crystal	symmetry	system	method	remark	result
W4SiTe8	F-43m	-	r²SCAN+rVV10	-	cell volume per atom 24.6 Å3/atom
orthorhombic Ag2Bi2SeS3	Imm2	-	r²SCAN+rVV10	-	cell volume per atom 22.7 Å3/atom
rhombohedral KSrCaYTe4	R3m	-	r²SCAN+rVV10	-	ΔH_f -1.74 eV atom⁻¹
rhombohedral BaHfP2	R-3m	-	HSE06	-	density 6.40 g cm⁻³; energy relative to competing phases 28 meV per atom
monoclinic Tl6HgMoP8O16F16	C2/m	-	r²SCAN+rVV10	-	computed electronic band gap 1.75 eV
rhombohedral SrThB4C2	R-3m	-	r2SCAN	-	magnetic moment 0.00 μB/atom
orthorhombic LaReO4(CO3)	Pca21	-	HSE06	-	computed min. direct gap 4.84 eV
tetragonal Ba4AgCu3S4F4	P4/nmm	-	HSE06	-	cell volume per atom 19.7 Å3/atom
orthorhombic KLiO(100)	Cmce	-	band alignment in G0W0 (on r²SCAN's bands)	-	E_vac − E_VBM (G0W0, lowest-energy surface) 3.47 eV; E_vac − E_CBM (G_0W_0) -1.87 eV
trigonal Rb4Y2CdHfO8	P312	-	G₀W₀@r²SCAN	-	computed E_g (G0W0) 5.29 eV
tetragonal AlTaO4 (aluminum tantalate)	P-421m	(101) face	r2SCAN	-	adsorption energy of the undissociated H2 molecule with the r²SCAN meta-GGA -0.23 eV
Nb3Ru	Fm-3m	(331) surface	r²SCAN+rVV10	-	work function Φ 4.28 eV
trigonal Cs3Hf12N16	P321	-	r²SCAN+rVV10	with most of the surface rearranged	Wulff shape elongation 1; particle flatness (Wulff model) 4.85; dominant facet family's share of the equilibrium crystal shape (ECS) area 64 %; surface energy weighted by Wulff facet area fractions 0.67 J/m2; energy of formation for a particle 5 nanometres in size -1.613 eV atom⁻¹; Wadell sphericity of the Wulff polyhedron 0.58
Fe9Sn5	P-6m2	interstitial H	r2SCAN	-	H-induced change in net cell magnetic moment (one atom added) 0.22 Bohr magnetons; decrease in total magnetic moment on adding one H atom -0.22 Bohr magnetons
tetragonal Ru2ZrAl(112)	P4/mmm	-	r2SCAN	-	surface formation energy 2.52 J/m2
cubic Ni2MnGa(110)	Fm-3m	-	RPBE	-	RPBE-calculated carbon adsorption energy ΔE_C* 1.82 eV; RPBE-calculated oxygen adsorption energy ΔE_O* -0.20 eV; RPBE adsorption energy of C relative to that of O 2.02 eV
trigonal Ti9Zn8N6	P-3	spin-paired calculation	r2SCAN	-	cell volume per atom 12.1 Å3/atom
orthorhombic Zr5AgIn2(010)	Cmmm	-	r2SCAN	-	surface formation energy 1.68 J/m2
triclinic Hg3Bi4Sb2(010)	P-1	-	r²SCAN+rVV10	perhaps lowered by a distortion	surface formation energy 0.40 J/m2
hexagonal SrNi2Pt3	P6/mmm	-	r2SCAN	-	largest site-resolved magnetic moment 0.54 Bohr magnetons; spontaneous magnetization 0.00 T; abs(P(E_F)) 0.00 %; magnetic energy difference ΔE = E_other − E_FM (lowest-energy other order) -17 meV per magnetic atom
hexagonal LaAl3C3	P63mc	-	r2SCAN	-	magnetic moment 0.00 μB/atom
cubic Ca2AuSb	Fm-3m	-	r2SCAN	-	shear modulus 29 GPa; Young's modulus 73 GPa
orthorhombic Ho2Ni2Pb(111)	Cmmm	spin-paired calculation	r2SCAN	-	work function Φ 3.72 eV
triclinic MnFe4Ga(011)	P-1	-	r2SCAN	-	surface formation energy 2.17 J/m2
orthorhombic AgAl3AsPS2	Pmc21	-	r²SCAN, without spin-orbit coupling, over all directions	-	electron effective mass 0.46 m₀
hexagonal Sc12Co2OsSnSi2	P-6	-	r2SCAN	the magnetic order is undecided	magnetic moment 0.00 μB/atom
TiRhSn	F-43m	-	r2SCAN	-	density 7.72 g cm⁻³; energy relative to competing phases 70 meV per atom; atomization energy per atom 5.09 eV atom⁻¹; density of states at the Fermi level 0.88 per eV per atom
rhombohedral GaAl3O6	R-3c	-	PBE0	-	magnetic moment 0.00 μB/atom
tetragonal Mg3ZnInGa7Te16(112)	P-4	-	r2SCAN	-	surface formation energy 0.39 J/m2
monoclinic Ca8Ni15O20(PO6)(O2)7	Pm	-	r²SCAN+U	-	shear modulus 34 GPa; Young's modulus 92 GPa
Cu3Sc2GaO6	P6322	-	r2SCAN	-	shear modulus 52 GPa; Young's modulus 140 GPa
monoclinic BiCuO2	C2/c	-	HSE06	-	ΔH_f -0.85 eV atom⁻¹